Computed values

compound	theory	remark	sample-to-sample spread (1σ) in the +1/-1 transition level, with each charge at its most stable site and only the hydride form at charge -1 [eV]
interstitial hydrogen in amorphous indium silicon oxide (In:Si = 14:1)	HSE06	a learned potential made the glass; not checked against measurements; the RPA puts such levels lower in energy	0.16
interstitial hydrogen in amorphous indium silicon oxide (In:Si = 5:1)	HISS	a learned potential made the glass; not checked against measurements	0.14